DFT results

Calculations on the selenium-vacancy pair (Se(Si)–V(Si)) in c-Si (charge +1, spin 1/2, about Cs symmetry) with r²SCAN on HSE06 geometries yield a total spin population on the Se atoms of 0.01 electrons and a total spin population on the Si atoms of 0.99 electrons.